Calculated properties

crystal & system & theory & remark & result \\
\hline
(benzene)(1,3-cyclohexadiene)ruthenium adsorbed on bare Ru(0001) & non-dissociative adsorption, θ = 0.99 nm⁻² & r²SCAN+rVV10 & this method missed its lab check; partly dissociated, with a bond stretched by over 18% & adsorption energy, negative when adsorption is favourable -3.21 eV \\
gaseous WOF2I2 & - & ωB97X-D3(BJ) & - & μ$_{tot}$ 0.74 D \\